Simulation summary

| formula | space group | system | functional | remark | result |
|---|---|---|---|---|---|
| HfO2 (polar orthorhombic Pca2₁) doped with Ho on 18.8% of the cation sublattice and charge-balanced by vacancies on 4.69% of O sites | - | 0 GPa, Hf26Ho6O61 quasirandom supercell, single configuration, single domain, 1-axis on the long axis, 3-axis on the polarization vector as defined from cubic fluorite | HSE06 | not checked against measurements; the polar phase is strongly distorted | elastic constant C44 76 GPa; elastic constant C55 59 GPa; elastic constant C66 80 GPa |
| Cd-substituted ZnS in the zinc blende structure, with a Cd cation site fraction of 8.33% | - | cell and ions relaxed to zero stress, single Zn44Cd4S48 SQS cell | r2SCAN | not checked against measurements | E − Ewz -4.8 meV per formula unit |
| excess oxygen atom in a-VN | - | begun with parallel moments, in one cell, at the highest saddle of the easiest endless path, with nearby atoms V 1.85, V 1.94, V 1.98, V 2.13, V 2.17 Å away, without zero-point energy | PBEsol | not checked against measurements; for H in metallic glasses such barriers are mostly above the measured ones; a learned potential made the glass | per-atom permeation barrier with respect to gaseous triplet O2 -0.24 eV |
| diamond cubic Si | Fd-3m | S on Si's site next to Zn on Si's site, charge +1, spin 1/2, about Cs symmetry, nucleus: Si with 4 Si at 2.35 to 2.36 Å, 3.81 Å from the atom with the most spin, mean of 2 alike, the higher in isotropic coupling's size of 2 such | HSE06 | probably depends on the cell's size | Voronoi spin population of the atom 0.019 electrons; s-projected spin magnetization within the atom's PAW sphere 0.001 electrons; p-orbital spin population in the atom's PAW sphere 0.009 electrons |
| 4H-SiC | P63mc | Cl on C's site next to Ga on Si's site, 4H polytype, charge +1, spin 1/2, on the hexagonal site of C and the hexagonal site of Si, about Cs symmetry | r²SCAN on HSE06 geometries | - | net spin magnetization summed over all C sites 0.28 electrons; net spin magnetization summed over all Cl sites 0.02 electrons; net spin magnetization summed over all Ga sites 0.00 electrons; net spin magnetization summed over all Si sites 0.69 electrons |
| bare α-quartz SiO2(0001), closed by siloxane bridges | - | reaction AlMe3 → AlMe2* + Me* (dissociative adsorption), 1.44 nm² cell | HSE06-D3(BJ)//r²SCAN+rVV10 | one edge is a state of the slab's back | computed initial band gap Eg of the thin slab with its surface states 7.71 eV; energy of the slab's highest occupied state with respect to vacuum prior to reaction -9.71 eV; E_LUMO − E_vac of the slab before reaction -2.00 eV |
| bare monoclinic HfO2(-111) | - | O atom (bonded to C, and to Hf of the surface; O-C 1.29 Å, O-surface Hf 2.13 Å) of intact adsorbed CoCp(CO)2, coverage 0.76 per nm² | r²SCAN ΔSCF on r²SCAN+rVV10 geometries | not checked against measurements | core-level O 1s binding-energy shift (relative to O bonded to C in gaseous CoCp(CO)2) -2.77 eV; initial-state part of the O 1s shift (relative to O bonded to C in gaseous CoCp(CO)2) -1.38 eV; final-state (screening) part of the O 1s shift (relative to O bonded to C in gaseous CoCp(CO)2) -1.39 eV |
| a-SiO2 on a-InGaZnO4 | - | In atom (bonded to 5 O at 2.01 to 2.33 Å; 4.0 Å from the defect's centre; 0.7 Å into the amorphous SiO2 from the interface) at an O vacancy with added N (charge +5; 2.1 Å into the amorphous InGaZnO4 from the interface) in a stack | HSE06 | one small model of the interface; includes a wider rearrangement of the stack; an unsure alignment; atoms move off their sites; the passivant doesn't stay bonded at the defect | ground-state IAO charge of In 1.33 e |
| reactant complex of the gas-phase ligand exchange SiH(CH3)2(N(CH3)2) + AlH3 → SiH2(CH3)(N(CH3)2) + AlH2(CH3) | - | singlet state | r²SCAN-D4//ωB97X-D3(BJ) | not checked against measurements | ΔH(298 K) relative to separated reactants -127.3 kJ/mol |
| an S vacancy with added F near the interface of h-BN on monolayer MoS2 | - | 1.5 Å into the monolayer MoS2 from interface 1 | r²SCAN+rVV10 | one site in one model; includes a wider rearrangement of the stack; the same calculation in HSE06 missed its lab check | Fermi level at the +1/0 charge-state crossover, relative to the monolayer MoS2 VBM 1.07 eV |
| gallium zinc oxide (amorphous, 1 Ga per 2 Zn) | - | Zn atom (with a share of the trapped electrons; neighbours O at 1.95, 1.95 and 2.02 Å; nearest metal Ga at 2.51 Å; 1.42 Å from the defect) at an O vacancy (charge 0; the missing O was bonded to 1 Ga and 3 Zn; nearest metals Zn at 1.4 Å, Ga at 1.7 Å, Zn at 1.9 Å, Zn at 2.4 Å and Zn at 3.4 Å) | LAK on r²SCAN geometries | such values missed their lab check; a learned potential made the glass | ⁶⁷Zn C_Q 17.6 MHz; quadrupole asymmetry parameter η 0.32 |
| fluorinated w-ZnO(10-10), 11.9 F nm⁻² | - | surface Zn atom (bonded to O and 2 F, and to F of the adsorbate; 1.2 Å below the adsorbate-free surface's top heavy atom) beside intact adsorbed MoF6, coverage 0.75 × 10¹⁴ cm⁻² | PBEsol ΔSCF on r²SCAN+rVV10 geometries | its lab check passed, but had no case like this; the surface is metastable, as it has a lower form; partly dissociated, with a bond stretched by over 18%; at best metastable, as a reacted form is lower; a bond of the surface opens | Zn 2p3/2 BE shift from the substrate signal 0.37 eV |
| GaN | - | complex formed by a Ga-site vacancy and Ca substituting for Ga, spin state with total moment 1 μB for defect charge -1 and 2 μB for defect charge -2, metastable form of the defect at charge -1 | HISS | may be a broken-symmetry spin state; one charge is never the lowest (negative U); the pair isn't bound at some charges | configuration-coordinate difference ΔQ between the q = -1 and q = -2 equilibrium geometries 1.86 amu^½ Å; maximum ionic displacement between the -1 and -2 charge states 0.13 Å |
| Ti diffusion along the Σ5 (310)[001] symmetric tilt grain boundary in fcc Rh | - | - | r2SCAN | this method missed its lab check; may depend on the cell's width | Em^[001] (Ti interstitial/interstitialcy) 0.42 eV; Em^[1-30] (Ti interstitial/interstitialcy) 0.49 eV |
| interstitial H defect in the near-interface region of a HfO2/SiO2/Si0.75Ge0.25(001) stack with the Si0.75Ge0.25 strained to match Si | - | 0.6 Å into the amorphous SiO2 from interface 4, the lower (001) face of Si0.75Ge0.25 against SiO2, bonded to 2 Si at charge +1, bonded to 1 Si at charge -1, Fermi level at the VBM of Si0.75Ge0.25, against H2 molecules | r2SCAN | one site in one model; not checked against measurements | formation energy, charge state 0 1.19 eV; formation energy, charge state -1 1.50 eV |
| gas-phase ion-pair formation e⁻ + Ni(CO)2(NCMe) → Ni(CO)2⁻ + MeCN⁺ + e⁻ | - | NCMe: acetonitrile | B2GP-PLYP-D3(BJ)//ωB97X-D3(BJ) | not checked against measurements; the double hybrid and the other functionals disagree; spin-contaminated | 0 K thermochemical limit for the reaction 14.50 eV |
| Mo(110) slab with a p(2×1) array of O adatoms in threefold-coordinated hollows (½ monolayer) | - | surface O atom (bonded to 3 Mo, and to Zr of the adsorbate; 0.2 Å above the adsorbate-free surface's top heavy atom; one of 2 alike) beside reacted Zr(NEtMe)4 (split into C9H24N3Zr (on Mo and O) and C3H8N (on Mo)), coverage 0.55 × 10¹⁴ cm⁻² | r²SCAN ΔSCF on r²SCAN+rVV10 geometries | its lab check passed, but had no case like this; other products may be lower | EB(O 1s) (EF = 0, calibrated to one experimental line) 530.46 eV |
| displacement of one H2O from [Ni(H2PO4)2(H2O)4] by H2PO4⁻ to yield [Ni(H2PO4)3(H2O)3]⁻ in water | - | ligand, in any protonation state: phosphate | ωB97M-V/SMD//B3LYP-D4 with no outer waters | this method missed its lab check; the method's mean absolute error on like measurements is 9.3 log units | log stability constant (log₁₀ K) at 25 °C 3.7; standard Gibbs free energy change for the reaction at 25 °C -20.8 kJ/mol |
| W2C | No. 162 | interstitial F atom, p(F2) = 1 bar, compound formation neglected | r2SCAN | not checked against measurements | log10 of the equilibrium concentration of dissolved F in atoms per host atom at 100 °C -3.4; log10 of the equilibrium concentration of dissolved F in atoms per host atom at 400 °C -3.8; log10 of the equilibrium concentration of dissolved F in atoms per host atom at 800 °C -3.9 |
| solid Mn2(C8H6)(CO)6 (C8H6 has SMILES C1=CC2=CC=CC2=C1) | - | molecular crystal, space group P-1, Z = 1 in the primitive cell | rev-vdW-DF2 | this method missed its lab check on differences between like compounds; this functional's sublimation energies depend on the pseudopotentials | electronic energy change on sublimation (no vibrational terms) 124.7 kJ/mol; molar enthalpy of sublimation at T = 298 K 118.8 kJ/mol; negative of the intermolecular contribution to the lattice energy (−U_inter) 130.2 kJ/mol; intramolecular energy change on going from the crystal conformation to the relaxed gas-phase conformation -5.6 kJ/mol |
| a-ZrO2 on a-Al2O3 | - | O atom (bonded to 4 Al at 1.78 to 2.16 Å; 4.9 Å from the defect's centre; 3.3 Å into the amorphous Al2O3 from the interface) at interstitial H (charge +1; 1.8 Å into the amorphous Al2O3 from the interface) in a stack | PBEsol ΔSCF on HSE06 geometries | atoms' shifts narrowly missed their lab check; one small model of the interface | O 1s BE shift vs. the same atom without the defect 0.15 eV; O 1s chemical shift due to initial-state effects, relative to the same atom in the defect-free system 0.14 eV; final-state component of the O 1s CLS vs. the same atom in the defect-free cell 0.01 eV |
| Mo2N | No. 141 | free-standing wire, 0.48 nm across and running along [110],, Mo6N3 per period, 9 atoms in total | PBEsol + non-self-consistent spin-orbit coupling on rescaled r²SCAN geometries | partly reconstructed from the ideal cut; functionals differ widely on its moments | electronic density of states at the Fermi energy, N(EF) 0.332 states/(eV atom) |
| bare monoclinic ZrO2(-111) | - | N atom (bonded to H and 2 C, and to Zr of the surface) of intact adsorbed HNMe2, coverage 0.75 per nm² | r²SCAN ΔSCF on r²SCAN+rVV10 geometries | its lab check passed, but had no case like this | N 1s BE (vs. E_vac of the adsorbate-free surface, one-point calibration to experiment) 405.06 eV |
| indium gallium oxide (amorphous, 1 In per 2 Ga) | - | O atom (bonded to 1 In and 2 Ga; 3.75 Å from the defect) at interstitial H (charge -1; as a hydroxyl; nearest metals Ga at 2.4 Å, Ga at 2.4 Å, Ga at 2.5 Å, Ga at 2.7 Å and In at 2.9 Å) | HSE06 on r²SCAN geometries | such values missed their lab check; a learned potential made the glass; metals trap two of the electrons, and in HSE06 such forms are almost never as stable as charge +1; includes a lasting rearrangement of the glass | C_Q (e²qQ/h) of ¹⁷O 4.72 MHz |